{"compound": "α-cristobalite SiO2(101) with 4.9 single silanols per nm²", "system": "band of the antisymmetric deformation of CH3 bonded to Si (6 modes per cell) at the reacting site before the step O-SiMe3* + ZrCl4 → O-ZrCl3* + SiMe3Cl (earlier: SiMe3(NMe2) binds at O-H and loses NMe2 as HNMe2), 1.6 nm² cell", "method": "r²SCAN+rVV10", "remark": "not checked against measurements", "infrared intensity (per cell, field normal to the surface) [km/mol]": 9.4}